1. Si-doped α-Ga₂O₃ (space group R-3c), 1.56% Si on the Ga sublattice, 6.5×10²⁰ cm⁻³, periodic array of neutral dopants, at the undoped r2SCAN lattice, no spin-orbit coupling: LAK on r2SCAN geometries (remark: not checked against measurements) number of free electrons per dopant 1
2. wurtzite CdSe (P63mc) with Br on 2.78% of the Se sites (4.9×10²⁰ cm⁻³), periodic array of neutral dopants, at the undoped r2SCAN+rVV10 lattice, no spin-orbit coupling: LAK on r2SCAN geometries (remark: not checked against measurements) number of free electrons per dopant 1
3. 4H-SiC (P63mc) with Bi on 1.56% of the C sites (7.6×10²⁰ cm⁻³), periodic array of neutral dopants, site beside 4 Si (hexagonal), at the undoped r2SCAN lattice, site symmetry 3m, no spin-orbit coupling: TASK on r2SCAN geometries (remark: not checked against measurements; another form is close in energy, and other methods may prefer it; one dopant per cell can't show mixed charge states) number of free electrons per dopant 1
4. BAs (F-43m) at 3.12% Ge occupancy of the B site (1.1×10²¹ Ge atoms per cm³), periodic array of neutral dopants, at the undoped r2SCAN lattice, no spin-orbit coupling: LAK on r2SCAN geometries (remark: not checked against measurements) number of free electrons per dopant 1
5. BAs (F-43m) with Se on 6.25% of the As sites (2.3×10²¹ cm⁻³), periodic array of neutral dopants, at the undoped r2SCAN lattice, no spin-orbit coupling: LAK on r2SCAN geometries (remark: not checked against measurements) number of free electrons per dopant 1
6. HfS2 (P-3m1) with Br on 2.08% of the S sites (6.2×10²⁰ cm⁻³), bulk layered crystal, periodic array of neutral dopants, at the undoped r2SCAN+rVV10 lattice, no spin-orbit coupling: TASK on r2SCAN+rVV10 geometries (remark: not checked against measurements) number of free electrons per dopant 1
7. cubic BN (F-43m) with Si on 1.56% of the B sites (1.3×10²¹ cm⁻³), periodic array of neutral dopants, at the undoped r2SCAN lattice, no spin-orbit coupling: LAK on r2SCAN geometries (remark: not checked against measurements) number of free electrons per dopant 1
8. P6₃mc phase of ZnO with 1.39% of its zinc atoms replaced by niobium (5.9×10²⁰ cm⁻³), periodic array of neutral dopants, at the undoped r2SCAN lattice, site symmetry m, no spin-orbit coupling: r2SCAN meta-GGA (remark: not checked against measurements; another form is close in energy, and other methods may prefer it; one dopant per cell can't show mixed charge states) number of free electrons per dopant 2